Simulation summary

Zn<sub>3</sub>BeSe<sub>4</sub> in P-43m by r2SCAN -> net moment 0.00 μB per atom
CoTi/a-Al<sub>2</sub>O<sub>3</sub> gate stack by r²SCAN with HSE06 band edges (remark: a learned potential made the glass; doubtful) -> hole barrier 4.54 eV
hexagonal magnesium(0001) on bcc tungsten(100), lattice match 4 by r²SCAN+rVV10 -> work of separation 3.18 J/m², shortest distance across 2.74 Å, contact potential -0.353 eV
bilayer NaB(OH)4 by r²SCAN+rVV10 -> work of separation 0.553 J/m², shear stiffness 20.0 GPa/nm, gap between the layers' outermost nuclei 0.00793 Å